First-principles data

the reaction of RhCl3 with SiH2Cl2 to form Rh(SiHCl2)Cl2 and HCl in the gas phase was studied in ωB97X-D3(BJ) (remark: a ground state's spin is unsure), where its bond length r(Rh–Cl) (reactant 1, reacting bond) equals 2.16 Å, its Mayer's bond order for the reacting rhodium-chlorine bond in the first-listed reactant equals 1.09 and its Hirshfeld stockholder charge of the first reactant's rhodium atom equals 0.47 e.
Within ωB97X-D3(BJ), the entrance-channel complex for gas-phase formation of Rh(SiHCl2)Cl2 from RhCl3 and SiHCl by insertion (calculated as a singlet) is found to have a r_Rh–Cl (bond cleaved in the reaction) of 2.22 Å, a rhodium-chlorine bond order from Mayer analysis for the bond that the reaction breaks of 0.83, a r(Rh–Si) for the bond made in the reaction of 3.33 Å, a bond order (Mayer) of the Rh–Si bond formed on going from reactants to products of 0.04, a r(Si–Cl) for the bond made in the reaction of 2.35 Å and a bond order (Mayer) of the Si–Cl bond formed on going from reactants to products of 0.60.
gas-phase abstraction from RhCl3 by GeH3 to form RhCl2 and GeH3Cl was studied in ωB97X-D3(BJ) (remark: a ground state's spin is unsure), where its bond length r(Rh–Cl) (reactant 1, reacting bond) equals 2.16 Å, its Mayer's bond order for the reacting rhodium-chlorine bond in the first-listed reactant equals 1.09 and its Hirshfeld stockholder charge of the first reactant's rhodium atom equals 0.47 e.
Within ωB97X-D3(BJ), the reactant complex of the gas-phase ligand exchange Rh(CH3)Cl2 + Al(CH3)3 → Rh(CH3)2Cl + Al(CH3)2Cl (triplet) is found to have a r_Rh–Cl (bond cleaved in the reaction) of 2.24 Å, a rhodium-chlorine bond order from Mayer analysis for the bond that the reaction breaks of 1.04, a r_Al–C (bond cleaved in the reaction) of 2.10 Å, an aluminum-carbon bond order from Mayer analysis for the bond that the reaction breaks of 0.58, a r(Rh–C) for the bond made in the reaction of 2.31 Å and a bond order (Mayer) of the Rh–C bond formed on going from reactants to products of 0.56.